Simulation summary

Formula; Space group; Case; Method; Remark; N(E) within ~0.2 eV of EF [states/eV per atom]
BiMg5Rh6; -; (010)-oriented film, about 13 Å thick ({110} on the underlying cubic axes), with Cd for the outermost Mg; HSE06; doubtful; 0.317
RuSb2Y6 (10-10); P-62m, hexagonal; 7.0 Å film; GGA-PBEsol; -; 1.268